DFT results

With ωB97X-D3(BJ), we obtain for gaseous EtCp⁺ (triplet, cation of: ethylcyclopentadienyl radical) (remark: a ground state's spin is unsure) a stockholder (Hirshfeld) charge on the CH3 group of 0.08 e, a stockholder (Hirshfeld) charge on the CH2 group of 0.12 e, a stockholder (Hirshfeld) charge on the C atom that carries no H of 0.09 e, a minimum Hirshfeld group charge q(CH) of 0.17 e, a most positive Hirshfeld fragment charge of any CH unit of 0.18 e and a Hirshfeld group spin population ρ_spin(CH3) of 0.01. With ωB97X-D3(BJ), we obtain for gaseous nOctSH⁺ (doublet, cation of: 1-octanethiol) a stockholder (Hirshfeld) charge on the CH3 group of 0.04 e, a minimum Hirshfeld group charge q(CH2) of -0.01 e, a most positive Hirshfeld fragment charge of any CH2 unit of 0.14 e, a stockholder (Hirshfeld) charge on the SH group of 0.45 e, a Hirshfeld group spin population ρ_spin(CH3) of 0.00 and a lowest Hirshfeld spin population among the CH2 groups of 0.00.